DFT results

[r²SCAN] Co3Ni [P63/mmc]: Wulff shape elongation = 1, equilibrium crystal shape (ECS) flatness = 1, percentage area of the main crystallographic form in the equilibrium habit = 41 %, mean surface energy of the equilibrium morphology = 2.52 J/m², 5 nm particle formation energy = 0.190 eV/atom, sphericity Ψ of the equilibrium particle shape = 0.95
[r2SCAN+rVV10] zinc antimonate [No. 136]: Wulff shape elongation = 1.243, equilibrium crystal shape (ECS) flatness = 1, percentage area of the main crystallographic form in the equilibrium habit = 29 %, mean surface energy of the equilibrium morphology = 1.65 J/m², 5 nm particle formation energy = -1.527 eV/atom, sphericity Ψ of the equilibrium particle shape = 0.95
[r2SCAN+rVV10] 1T-vanadium diselenide [No. 164]: Wulff shape elongation = 1, equilibrium crystal shape (ECS) flatness = 2.22, percentage area of the main crystallographic form in the equilibrium habit = 45 %, mean surface energy of the equilibrium morphology = 0.34 J/m², 5 nm particle formation energy = -0.783 eV/atom, sphericity Ψ of the equilibrium particle shape = 0.84
[r²SCAN] D019 Fe₃Ga: Wulff shape elongation = 1.113, equilibrium crystal shape (ECS) flatness = 1, percentage area of the main crystallographic form in the equilibrium habit = 34 %, mean surface energy of the equilibrium morphology = 1.89 J/m², 5 nm particle formation energy = 0.095 eV/atom, sphericity Ψ of the equilibrium particle shape = 0.95
[r²SCAN] Y₃Au₂ [No. 127]: Wulff shape elongation = 1, equilibrium crystal shape (ECS) flatness = 1.033, percentage area of the main crystallographic form in the equilibrium habit = 32 %, mean surface energy of the equilibrium morphology = 1.11 J/m², 5 nm particle formation energy = -0.541 eV/atom, sphericity Ψ of the equilibrium particle shape = 0.96
[r²SCAN] monoclinic gallium oxide: Wulff shape elongation = 1.28, equilibrium crystal shape (ECS) flatness = 1.494, percentage area of the main crystallographic form in the equilibrium habit = 41 %, mean surface energy of the equilibrium morphology = 0.94 J/m², 5 nm particle formation energy = -1.997 eV/atom, sphericity Ψ of the equilibrium particle shape = 0.82
[r²SCAN] Hf₆In₂N [No. 164]: Wulff shape elongation = 1.18, equilibrium crystal shape (ECS) flatness = 1, percentage area of the main crystallographic form in the equilibrium habit = 36 %, mean surface energy of the equilibrium morphology = 1.719 J/m², 5 nm particle formation energy = -0.313 eV/atom, sphericity Ψ of the equilibrium particle shape = 0.94
[r²SCAN] Hf2GaSi [P21/m]: Wulff shape elongation = 1.01, equilibrium crystal shape (ECS) flatness = 1.07, percentage area of the main crystallographic form in the equilibrium habit = 32 %, mean surface energy of the equilibrium morphology = 1.83 J/m², 5 nm particle formation energy = -0.488 eV/atom, sphericity Ψ of the equilibrium particle shape = 0.90
[r²SCAN] MgGa₂SiN₄ [No. 121]: Wulff shape elongation = 1, equilibrium crystal shape (ECS) flatness = 1.01, percentage area of the main crystallographic form in the equilibrium habit = 62 %, mean surface energy of the equilibrium morphology = 2.18 J/m², 5 nm particle formation energy = -0.785 eV/atom, sphericity Ψ of the equilibrium particle shape = 0.908
[r²SCAN] ScAgGe [P-62m]: Wulff shape elongation = 1, equilibrium crystal shape (ECS) flatness = 1.08, percentage area of the main crystallographic form in the equilibrium habit = 46 %, mean surface energy of the equilibrium morphology = 1.308 J/m², 5 nm particle formation energy = -0.413 eV/atom, sphericity Ψ of the equilibrium particle shape = 0.96
[r2SCAN+rVV10] RbCu₂In₉ [No. 191]: Wulff shape elongation = 1.1, equilibrium crystal shape (ECS) flatness = 1, percentage area of the main crystallographic form in the equilibrium habit = 42 %, mean surface energy of the equilibrium morphology = 0.51 J/m², 5 nm particle formation energy = 0.019 eV/atom, sphericity Ψ of the equilibrium particle shape = 0.95
[r²SCAN] MnCu₅ [No. 12]: Wulff shape elongation = 1.01, equilibrium crystal shape (ECS) flatness = 1.01, mean surface energy of the equilibrium morphology = 1.602 J/m², 5 nm particle formation energy = 0.150 eV/atom, sphericity Ψ of the equilibrium particle shape = 0.93